With r²SCAN on r²SCAN+rVV10 geometries, we obtain for one NH3 molecule in a-SiO$_{2}$ (normal density, bond-switching model) (one amorphous cell, at its Si7O7 ring bottleneck, nearest atom 2.23 Å from the center in the gas-free matrix, minimum penetrant–matrix distance H–O 1.87 Å) (remark: not checked against measurements; the glass is a bond-switching model; a lower path may be missing) a percolation barrier for permeation through the glass, measured from the free gas of 0.62 eV and a diffusion barrier (highest point on the lowest-barrier path through the glass, relative to the lowest-energy site) of 1.01 eV.